Simulation summary

Q: What does HSE give for the (100) surface plane of Tm(NO₃)₃ in P2₁/c (O termination above O and N, from the bulk band edges) (remark: 4f levels left out)?
A: The ionization potential is 9.61 eV.

Q: What does r²SCAN give for the (100) surface plane of Ruddlesden–Popper BaLa₂In₂O₇ (half a plane of O termination above 2 O, from the bulk band edges)?
A: The ionization potential is 6.03 eV.